{"formula": "amorphous Ga-Zn oxide (Ga:Zn = 5:1)", "case": "O atom (bonded to 3 Ga at 1.80 to 2.05 Å), defect-free, quenched sample 3", "xc": "LAK on r2SCAN geometries", "remark": "such values missed their lab check; a learned potential made the glass", "quadrupole coupling C_Q of ¹⁷O [MHz]": 4.27}
{"formula": "elementary step CoCl2* → CoCl* + Cl* on the Si termination of CoSi2(111) at 6.3 nm⁻² I precoverage", "case": "A = 1.12 nm²", "xc": "harmonic transition-state theory on optB88-vdW//rev-vdW-DF2", "remark": "the same calculation in rev-vdW-DF2 missed its lab check on clean surfaces' barriers; the layer rearranges into a lower form than its reference; the layer has a lower arrangement that the search missed; the saddle has no imaginary mode on a rigid slab; counts from the reactant's rearranged layer; the top may be too high, as its layer is in a higher form than the reactant's", "log10 of the forward rate constant in s⁻¹ (200 °C)": 2.6, "log10 of the forward rate constant in s⁻¹ (300 °C)": 4.4, "log10 of the forward rate constant in s⁻¹ (400 °C)": 5.7}
{"formula": "extra O atom at an interstitial site near the amorphous ZrO2/amorphous Al2O3 interface", "case": "in a-Al2O3, 4.9 Å from interface 1, nearest neighbours 2 Al + 1 O (q = +2) and 4 Al (q = -2), EF at the top of the a-ZrO2 valence band, vs. O2 molecules", "xc": "HSE06", "remark": "one site in one model; includes a wider rearrangement of the stack; not checked against measurements", "formation energy (charge -2) [eV]": 4.94}
{"formula": "reaction Ru(Me-amd)2* + H* → Ru(Me-amd)* + HMe-amd* on Al/Ru-terminated RuAl(110)", "case": "HMe-amd: N,N'-dimethylacetamidine, Me-amd: N,N'-dimethylacetamidinate", "xc": "rev-vdW-DF2", "remark": "this method missed its lab check; the saddle is only one stage's, and another may be higher; the barrier may be far too high, as the path may not begin at the reactant's lowest pose; DFT didn't follow the whole path", "activation barrier from the separately adsorbed reactants [eV]": 2.37}
{"formula": "vacant oxygen site near the boundary between the Al2O3 overlayer and indium-terminated InP(001)", "case": "0.1 Å into the amorphous Al2O3 from interface 1, the upper cation-terminated (001) face of InP against Al2O3, at a site bonded to 1 Al + 2 In", "xc": "r2SCAN", "remark": "one site in one model; includes a wider rearrangement of the stack; a charge may be bound only by the small cell; the same calculation in HSE06 missed its lab check", "effective correlation energy U (charge -1) [eV]": 0.30}
{"formula": "wurtzite gallium nitride", "case": "osmium dopant on a gallium site, charge 0, spin 1/2, about Cs symmetry, nucleus: Ga with 4 N at 1.93 to 1.95 Å, 3.13 Å from the atom with the most spin, mean of 2 alike", "xc": "DD-PBE0 on HSE06 geometries", "remark": "the isotropic part lacks core polarization", "isotropic ⁶⁹Ga hyperfine coupling a [MHz]": -34.5, "axial ⁶⁹Ga hyperfine coupling b (A∥ = a + 2b) [MHz]": 3.12}
{"formula": "ZrSiO4", "sg": "I41/amd", "case": "Ge on Zr's site", "xc": "DD-RSH-CAM", "remark": "the carriers may be the host's own; a charge may not be stable", "transition level above valence band (+2/0) [eV]": 1.81, "transition level below conduction band (+2/0) [eV]": 6.19}
{"formula": "tetragonal tungsten disilicide (WSi2)", "sg": "I4/mmm, no. 139", "case": "Si on W's site paired with one W vacancy", "xc": "PBEsol + transition-state theory with r2SCAN vibrations", "remark": "the same calculation in r2SCAN missed its lab check on diffusion in compounds; a lower path may exist", "log10 of the defect's own diffusion coefficient in cm²/s at 300 °C (in the basal plane)": -42.0}
{"formula": "reaction HfCpCl2* → HfCpCl* + Cl* on Hf/N-terminated HfN(100)", "xc": "harmonic transition-state theory on optB88-vdW//rev-vdW-DF2", "remark": "the same calculation in rev-vdW-DF2 missed its lab check on barriers", "log10 of the forward rate constant in s⁻¹ (200 °C)": 7.6, "log10 of the forward rate constant in s⁻¹ (300 °C)": 8.4, "log10 of the forward rate constant in s⁻¹ (400 °C)": 9.0, "log10 of the backward rate constant in s⁻¹ (300 °C, per site at unit coverages)": 8.2}
{"formula": "substitutional chlorine impurity (Cl_O) in an amorphous oxide of In and Ga in the atomic ratio 2:1", "case": "charge +1, as a chloride ion, with Cl bonded to Ga at 2.19 Å, Ga at 2.64 Å, In at 2.89 Å", "xc": "r2SCAN", "remark": "a learned potential made the glass", "highest harmonic wavenumber of the defect's atoms, with the host held [cm-1]": 332, "Bader charge of that Cl [e]": -0.63}
{"formula": "reaction Cu(C2H5)* + H* → Cu* + C2H6* on Al/Cu-terminated η2-CuAl(001) (axes b < c < a)", "xc": "RPBE//rev-vdW-DF2", "remark": "this method puts whole depositions too far uphill", "reaction energy (each species adsorbed separately) [eV]": -0.15}
{"formula": "normal-density amorphous SiO2 generated by bond switching", "case": "reaction Si-O + H2 → Si-H + H-O of one molecule with one Si-O bond, attack on Si bonded to 4 O, cleaving one typical 1.61 Å bond to O that bridges 2 Si at 146°", "xc": "r2SCAN+rVV10", "remark": "this method missed its lab check on reaction energies; the glass is a bond-switching model", "free energy of reaction (each gas at 1 bar, 25 °C) [eV]": 2.12, "free energy of reaction (each gas at 1 bar, 400 °C) [eV]": 2.59, "free energy of reaction (each gas at 1 bar, 900 °C) [eV]": 3.21}
{"formula": "interstitial H in a non-crystalline In-Al-Zn mixed oxide (In:Al:Zn = 3:1:2 by moles of metal)", "case": "Δμ = 0 relative to ½H2, EF = CBM, sample 3 with 154 atoms", "xc": "HSE06", "remark": "a learned potential made the glass; not checked against measurements", "formation energy at the most stable site (charge +1) [eV]": -1.27, "formation energy at the most stable site (charge -1, counting only the hydride at -1) [eV]": 0.73, "formation energy at the most stable site (charge -1, as a hydroxyl beside two trapped electrons) [eV]": 0.19}
{"formula": "zinc-blende gallium arsenide", "case": "tin–hydrogen complex (Sn_Ga–H_i), charge +1, spin 1/2, about C3v symmetry, nucleus: Ga with 4 As at 2.44 to 2.48 Å and 1 H at 2.74 Å, 4.1 Å from the atom with the most spin, mean of 3 alike", "xc": "PBEsol on HSE06 geometries", "remark": "this charge is never the stable one; the isotropic part lacks core polarization", "isotropic ⁶⁹Ga hyperfine coupling a [MHz]": 55.4, "axial ⁶⁹Ga hyperfine coupling b (A∥ = a + 2b) [MHz]": 2.01}
{"formula": "amorphous 1:1:2 indium-gallium-zinc oxide", "case": "Zn atom (bonded to 4 O at 1.91 to 2.03 Å), quenched sample no. 7, free of defects", "xc": "r2SCAN with semicore states", "remark": "such values missed their lab check; a learned potential made the glass", "quadrupole coupling C_Q of ⁶⁷Zn [MHz]": 36.8}
{"formula": "the reaction MoBr4* + SiCl3* → MoBr3* + SiBrCl3* on Si-terminated hexagonal MoSi2(10-11)", "xc": "rev-vdW-DF2", "remark": "this method missed its lab check; the surface itself rearranges", "activation barrier from the separately adsorbed reactants [eV]": 1.81}